DFT results

tetragonal In2ZnNb3 in #123 (at a pressure of 12 GPa) was studied in r²SCAN (remark: doubtful), where its DOS near E_F (about ±0.2 eV) equals 0.362 states/eV per atom.